Compound & Case & Theory & Remark & Result \\
\hline
amorphous InGaZnO4 & O atom (bonded to 2 In, 1 Ga and 1 Zn at 1.85 to 2.55 Å), defect-free, quenched sample 3 & r²SCAN & such values missed their lab check; a learned potential made the glass & ¹⁷O C_Q 2.85 MHz; quadrupolar asymmetry 0.81 \\
amorphous In-Ga-Zn-O (In:Ga:Zn = 2:1:2) & O atom (bonded to 1 In, 1 Ga and 2 Zn; 3.99 Å from the defect) at interstitial H (charge -1; as H on metal; nearest metals Ga at 1.6 Å, Ga at 2.1 Å, Zn at 2.9 Å, Ga at 3.2 Å and Ga at 3.2 Å) & HSE06 on r²SCAN geometries & such values missed their lab check; a learned potential made the glass; usually not the lowest form at this charge & ¹⁷O C_Q 3.19 MHz \\